InLiS4Zr (Imma)
functional: r2SCAN
energy spacing of the two uppermost valence bands: 0.00 eV

InLa2Ni3Si4 (P-4m2)
functional: r2SCAN
plasma frequency: 4.05 eV
Fermi velocity vF (rms): 5.41 ×10⁵ m/s
product of resistivity and mean free path: 17.2 ×10⁻¹⁶ Ω m²
lowest free-carrier plasma energy: 2.18 eV
plasma frequency along the direction where it is highest: 4.72 eV
ρλ along the most favorable axis: 12.9 ×10⁻¹⁶ Ω m²

Sr3CaPd8 (R3m)
functional: r2SCAN
number of 4d electrons per palladium atom in filled states: 9.5
occupied Pd 4d band centre relative to EF: -2.72 eV

CmTaO4 (P2/c)
functional: r2SCAN
hole effective mass along c: 8.8 m0
mh* along b: 18 m0
hole effective mass perpendicular to the bc plane: 23 m0